First-principles data

compound	system	method	remark	result
metal-insulator-metal stack (amorphous HfO2, TaN(001) electrodes, O excess of 4.8 atoms/nm²)	model's 2 O atoms bonded to one Hf and one Ta in the amorphous HfO2 in a stack	PBEsol on r2SCAN geometries	atoms' shifts narrowly missed their lab check; one small model of the interface; the stack has a lower, rebuilt form; the shift's zero is unsure by a few tenths of an eV	mean O 1s binding energy shift in the initial-state approximation, relative to the average binding energy in amorphous HfO2 at 3–5.5 Å from the metal -0.34 eV; minimum initial-state O 1s core-level shift relative to the mean line in amorphous HfO2 3 to 5.5 Å from the metal -0.47 eV; highest O 1s binding energy shift without final-state screening, with zero at the mean line in amorphous HfO2 at a distance of 3 to 5.5 Å from the metal -0.21 eV
amorphous In-Ga-Zn oxide (In:Ga:Zn = 3:1:2)	10 non-hydroxyl O atoms (those within 4 Å of the defect) at interstitial H (charge -1; as a hydroxyl; nearest metals In at 2.7 Å, In at 2.8 Å, In at 2.8 Å, Ga at 2.9 Å and Zn at 3.3 Å)	DFT (r2SCAN)	not checked against measurements; a learned potential made the glass; it may ionize in a larger cell; metals trap two of the electrons, and in HSE06 such forms are almost never as stable as charge +1; without the cell's charged background, about 0.2 eV higher per unit of positive charge	mean initial-state O 1s core-level shift (CLS) in binding energy vs. the same atoms without the defect -0.04 eV
o-phase Hf0.5Zr0.5O2 MIM stack (TiN(111) electrodes, O excess of 5.6 atoms nm⁻²)	model's 72 O atoms bonded to two Hf and two Zr in the orthorhombic Hf0.5Zr0.5O2 in a stack	PBEsol on r2SCAN geometries	atoms' shifts narrowly missed their lab check; one small model of the interface; the oxide has a head-to-head domain wall; the shift's zero is unsure by a few tenths of an eV	mean initial-state O 1s binding-energy shift (relative to the mean line 3 to 5.5 Å from the metal in the orthorhombic Hf0.5Zr0.5O2) 0.13 eV; lowest initial-state O 1s binding-energy shift (relative to the mean line 3 to 5.5 Å from the metal in the orthorhombic Hf0.5Zr0.5O2) -0.39 eV; highest initial-state O 1s binding-energy shift (relative to the mean line 3 to 5.5 Å from the metal in the orthorhombic Hf0.5Zr0.5O2) 0.58 eV
amorphous In-Ga-Zn-O (In:Ga:Zn = 1:1:2)	11 O atoms (those within 4 Å of the defect) at an O vacancy (charge 0; the missing O was bonded to 2 Ga and 1 Zn; nearest metals Ga at 1.5 Å, Ga at 1.8 Å, Ga at 3.2 Å, Zn at 3.3 Å and Zn at 3.4 Å)	DFT (r2SCAN)	not checked against measurements; a learned potential made the glass; includes a lasting rearrangement of the glass	mean initial-state O 1s core-level shift (CLS) in binding energy vs. the same atoms without the defect 0.01 eV
amorphous form of InGaZnO4	13 O atoms (those within 4 Å of the defect) at interstitial H (charge -1; as H on metal; nearest metals Zn at 1.7 Å, Ga at 1.7 Å, Ga at 3.1 Å, In at 3.4 Å and In at 3.4 Å)	DFT (r2SCAN)	not checked against measurements; a learned potential made the glass; usually not the lowest form at this charge; includes a lasting rearrangement of the glass; without the cell's charged background, about 0.2 eV higher per unit of positive charge	mean initial-state O 1s core-level shift (CLS) in binding energy vs. the same atoms without the defect -0.26 eV
amorphous In-Ga-Zn-O (In:Ga:Zn = 4:2:3)	10 non-hydroxyl O atoms (those within 4 Å of the defect) at interstitial H (charge +1; as a hydroxyl; nearest metals Zn at 2.5 Å, In at 2.6 Å, In at 2.9 Å, In at 3.1 Å and Ga at 3.2 Å)	DFT (r2SCAN)	not checked against measurements; a learned potential made the glass; without the cell's charged background, about 0.2 eV higher per unit of positive charge	mean initial-state O 1s core-level shift (CLS) in binding energy vs. the same atoms without the defect 0.14 eV
amorphous Al2O3 on an amorphous In3GaZn2O8 substrate	model's 15 O atoms bonded to three In and one Zn in the amorphous In3GaZn2O8 in a stack	PBEsol on HSE06 geometries	atoms' shifts narrowly missed their lab check; one small model of the interface	site-averaged O 1s XPS binding energy shift from the mean peak position inside the amorphous In3GaZn2O8 (initial-state approximation) -0.01 eV; lowest value of the initial-state O 1s core-level shift (CLS) with the mean line inside the a-In3GaZn2O8 layer taken as zero -0.48 eV; maximum O 1s binding-energy shift in the initial-state approximation, referenced to the mean in the amorphous In3GaZn2O8 interior 0.36 eV
orthorhombic Hf0.5Zr0.5O2 film between (001)-oriented tungsten electrodes	model's 2 O atoms bonded to three Hf and one W in the orthorhombic Hf0.5Zr0.5O2 in a stack	PBEsol on r2SCAN geometries	atoms' shifts narrowly missed their lab check; one small model of the interface; the shift's zero is unsure by a few tenths of an eV	mean initial-state O 1s binding-energy shift (relative to the mean line 3 to 5.5 Å from the metal in the orthorhombic Hf0.5Zr0.5O2) 0.48 eV; lowest initial-state O 1s binding-energy shift (relative to the mean line 3 to 5.5 Å from the metal in the orthorhombic Hf0.5Zr0.5O2) 0.48 eV; highest initial-state O 1s binding-energy shift (relative to the mean line 3 to 5.5 Å from the metal in the orthorhombic Hf0.5Zr0.5O2) 0.48 eV
amorphous In-Zn-O with In:Zn = 1:5	12 non-hydroxyl O atoms (those within 4 Å of the defect) at interstitial H (charge +1; as a hydroxyl; nearest metals Zn at 2.5 Å, Zn at 2.5 Å, Zn at 2.5 Å, Zn at 2.6 Å and Zn at 2.7 Å)	DFT (r2SCAN)	not checked against measurements; a learned potential made the glass; without the cell's charged background, about 0.2 eV higher per unit of positive charge	mean initial-state O 1s core-level shift (CLS) in binding energy vs. the same atoms without the defect 0.13 eV
amorphous In-Ga-Zn oxide (In:Ga:Zn = 1:1:4)	11 O atoms (those within 4 Å of the defect) at interstitial H (charge -1; as H on metal; nearest metals Zn at 1.7 Å, Zn at 1.8 Å, Zn at 2.2 Å, Zn at 2.7 Å and Zn at 2.9 Å)	DFT (r2SCAN)	not checked against measurements; a learned potential made the glass; usually not the lowest form at this charge; without the cell's charged background, about 0.2 eV higher per unit of positive charge	mean initial-state O 1s core-level shift (CLS) in binding energy vs. the same atoms without the defect -0.11 eV
amorphous In-Ga-Zn-O (In:Ga:Zn = 10:1:1)	14 O atoms (those within 4 Å of the defect) at an O vacancy holding one H (charge +1; as H on metal; the missing O was bonded to 4 In; nearest metals In at 2.0 Å, In at 2.3 Å, In at 2.6 Å, In at 2.7 Å and Ga at 3.4 Å)	DFT (r2SCAN)	not checked against measurements; a learned potential made the glass; without the cell's charged background, about 0.2 eV higher per unit of positive charge	mean initial-state O 1s core-level shift (CLS) in binding energy vs. the same atoms without the defect 0.11 eV
amorphous In-Ga-Zn oxide (In:Ga:Zn = 2:3:1)	13 non-hydroxyl O atoms (those within 4 Å of the defect) at interstitial H (charge -1; as a hydroxyl; nearest metals Ga at 2.5 Å, Ga at 2.7 Å, In at 2.8 Å, In at 3.0 Å and Ga at 3.2 Å)	DFT (r2SCAN)	not checked against measurements; a learned potential made the glass; it may ionize in a larger cell; metals trap two of the electrons, and in HSE06 such forms are almost never as stable as charge +1; without the cell's charged background, about 0.2 eV higher per unit of positive charge	mean initial-state O 1s core-level shift (CLS) in binding energy vs. the same atoms without the defect -0.13 eV
amorphous In-Ga-Zn oxide (In:Ga:Zn = 1:3:2)	12 O atoms (those within 4 Å of the defect) at an O vacancy holding one H (charge +1; as H on metal; the missing O was bonded to 2 Ga and 1 Zn; nearest metals Ga at 2.0 Å, Ga at 2.0 Å, Zn at 2.9 Å, Ga at 3.2 Å and Ga at 3.3 Å)	DFT (r2SCAN)	not checked against measurements; a learned potential made the glass; without the cell's charged background, about 0.2 eV higher per unit of positive charge	mean initial-state O 1s core-level shift (CLS) in binding energy vs. the same atoms without the defect 0.13 eV
amorphous In-Ga-O with In:Ga = 1:2	13 O atoms (those within 4 Å of the defect) at an O vacancy (charge 0; the missing O was bonded to 1 In and 2 Ga; nearest metals Ga at 1.6 Å, Ga at 1.8 Å, In at 2.2 Å, Ga at 3.2 Å and Ga at 3.5 Å)	DFT (r2SCAN)	not checked against measurements; a learned potential made the glass	mean initial-state O 1s core-level shift (CLS) in binding energy vs. the same atoms without the defect 0.05 eV
amorphous form of Ga2O3	14 O atoms (those within 4 Å of the defect) at an O vacancy (charge 0; the missing O was bonded to 3 Ga; nearest metals Ga at 1.5 Å, Ga at 1.6 Å, Ga at 2.5 Å, Ga at 3.3 Å and Ga at 3.3 Å)	DFT (r2SCAN)	not checked against measurements; a learned potential made the glass	mean initial-state O 1s core-level shift (CLS) in binding energy vs. the same atoms without the defect 0.00 eV
amorphous In-Ga-Zn-O (In:Ga:Zn = 2:2:1)	12 non-hydroxyl O atoms (those within 4 Å of the defect) at interstitial H (charge -1; as a hydroxyl; nearest metals Zn at 2.5 Å, In at 2.6 Å, In at 2.6 Å, Zn at 2.9 Å and Ga at 3.0 Å)	DFT (r2SCAN)	not checked against measurements; a learned potential made the glass; metals trap two of the electrons, and in HSE06 such forms are almost never as stable as charge +1; includes a lasting rearrangement of the glass; without the cell's charged background, about 0.2 eV higher per unit of positive charge	mean initial-state O 1s core-level shift (CLS) in binding energy vs. the same atoms without the defect -0.08 eV
amorphous In-Ga-Zn oxide (In:Ga:Zn = 2:1:1)	11 O atoms (those within 4 Å of the defect) at interstitial H (charge -1; as H on metal; nearest metals Zn at 1.5 Å, Ga at 2.1 Å, In at 2.6 Å, In at 3.2 Å and Ga at 3.5 Å)	DFT (r2SCAN)	not checked against measurements; a learned potential made the glass; usually not the lowest form at this charge; without the cell's charged background, about 0.2 eV higher per unit of positive charge	mean initial-state O 1s core-level shift (CLS) in binding energy vs. the same atoms without the defect -0.09 eV
amorphous In-Ga-Zn-O (In:Ga:Zn = 5:1:6)	18 non-hydroxyl O atoms (those within 4 Å of the defect) at an O vacancy holding two H (charge +2; as one H on metal and a hydroxyl; the missing O was bonded to 3 In; nearest metals In at 2.0 Å, In at 2.3 Å, In at 2.6 Å, In at 2.9 Å and In at 3.3 Å)	DFT (r2SCAN)	not checked against measurements; a learned potential made the glass; without the cell's charged background, about 0.2 eV higher per unit of positive charge	mean initial-state O 1s core-level shift (CLS) in binding energy vs. the same atoms without the defect 0.21 eV
amorphous Ga-Zn-O with Ga:Zn = 2:1	15 non-hydroxyl O atoms (those within 4 Å of the defect) at an O vacancy holding two H (charge +2; as one H on metal and a hydroxyl; the missing O was bonded to 3 Ga; nearest metals Ga at 1.6 Å, Ga at 2.0 Å, Ga at 2.7 Å, Ga at 3.4 Å and Ga at 3.4 Å)	DFT (r2SCAN)	not checked against measurements; a learned potential made the glass; includes a lasting rearrangement of the glass; without the cell's charged background, about 0.2 eV higher per unit of positive charge	mean initial-state O 1s core-level shift (CLS) in binding energy vs. the same atoms without the defect 0.00 eV
amorphous Ga-Zn-O with Ga:Zn = 5:1	19 non-hydroxyl O atoms (those within 4 Å of the defect) at an O vacancy holding two H (charge +2; as one H on metal and a hydroxyl; the missing O was bonded to 3 Ga; nearest metals Ga at 1.8 Å, Ga at 1.9 Å, Ga at 2.2 Å, Ga at 3.4 Å and Ga at 3.7 Å)	DFT (r2SCAN)	not checked against measurements; a learned potential made the glass; without the cell's charged background, about 0.2 eV higher per unit of positive charge	mean initial-state O 1s core-level shift (CLS) in binding energy vs. the same atoms without the defect 0.28 eV
amorphous In-Ga-Zn-O (In:Ga:Zn = 4:1:1)	10 non-hydroxyl O atoms (those within 4 Å of the defect) at interstitial H (charge +1; as a hydroxyl; nearest metals In at 2.6 Å, In at 2.6 Å, In at 2.7 Å, In at 3.2 Å and In at 3.5 Å)	DFT (r2SCAN)	not checked against measurements; a learned potential made the glass; the structure isn't a minimum in HSE06; without the cell's charged background, about 0.2 eV higher per unit of positive charge	mean initial-state O 1s core-level shift (CLS) in binding energy vs. the same atoms without the defect 0.02 eV
amorphous In-Ga-Zn-O (In:Ga:Zn = 5:1:3)	96 O atoms, defect-free, quenched sample 4	DFT (r2SCAN)	not checked against measurements; a learned potential made the glass	initial-state O 1s BE shift vs. the overall O mean, averaged over the 5 atoms with 2 In and 1 Ga nearest neighbors -0.01 eV; avg. O 1s ΔBE vs. overall mean (initial state, 9 sites bonded to 2 In + 1 Ga + 1 Zn) 0.10 eV; initial-state O 1s BE shift vs. the overall O mean, averaged over the 7 atoms with 2 In and 1 Zn nearest neighbors -0.35 eV; initial-state O 1s BE shift vs. the overall O mean, averaged over the 16 atoms with 2 In and 2 Zn nearest neighbors 0.10 eV; O 1s XPS binding energy shift from the all-O average (initial-state approximation, mean of the 8 sites coordinated to 3 In) -0.39 eV; initial-state O 1s BE shift vs. the overall O mean, averaged over the 4 atoms with 3 In and 1 Ga nearest neighbors -0.06 eV
amorphous In-Ga-O with In:Ga = 3:1	13 O atoms (those within 4 Å of the defect) at an O vacancy (charge +2; the missing O was bonded to 4 In and 1 Ga; nearest metals Ga at 2.2 Å, In at 2.2 Å, In at 2.4 Å, In at 2.5 Å and In at 2.6 Å)	DFT (r2SCAN)	not checked against measurements; a learned potential made the glass; includes a lasting rearrangement of the glass; without the cell's charged background, about 0.2 eV higher per unit of positive charge	mean initial-state O 1s core-level shift (CLS) in binding energy vs. the same atoms without the defect 0.28 eV
amorphous In-Ga-O with In:Ga = 1:1	14 O atoms (those within 4 Å of the defect) at interstitial H (charge -1; as H on metal; nearest metals Ga at 1.7 Å, In at 2.0 Å, Ga at 2.7 Å, In at 3.3 Å and In at 3.3 Å)	DFT (r2SCAN)	not checked against measurements; a learned potential made the glass; usually not the lowest form at this charge; without the cell's charged background, about 0.2 eV higher per unit of positive charge	mean initial-state O 1s core-level shift (CLS) in binding energy vs. the same atoms without the defect -0.19 eV